NaMoS2 (space group P-1) by LAK → computed E_g,dir − E_g (LAK) 0.02 eV
MgBe2As2 (space group P-3m1, no. 164) by LAK → computed E_g,dir − E_g (LAK) 2.13 eV
MgZrPt2Sb2 (space group P-4m2) by LAK → computed E_g,dir − E_g (LAK) 0.00 eV
NbOCl2 (space group P21/c) by LAK → computed E_g,dir − E_g (LAK) 0.12 eV